Simulation summary

| Crystal | Space group | Functional | Wavelength (dip in reflectance) [nm] | Reflectance (dip in reflectance) [%] |
|---|---|---|---|---|
| SrLa4Au5 | P4/mmm, No. 123 | DFT-r2SCAN | 390 | 21 |